Q: What does r²SCAN give for Zr3GaC [Cmcm]?
A: The formation enthalpy is -0.78 eV per atom.

Q: What does r2SCAN+rVV10 give for cubic iron zinc indium nitride (Fe₆ZnInN₂) [#225]?
A: The shear modulus is 83 GPa and the tensile modulus is 216 GPa.

Task: estimate the DD-r2SCANH with spin-orbit coupling result for rhombohedral strontium platinum oxide (Sr₄PtO₆) [#167].
Answer: computed Eg 4.82 eV

Task: estimate the HSE06 result for monoclinic lutetium scandium tantalum oxide (LuScTa₂O₈) [#3].
Answer: computed Eg 5.87 eV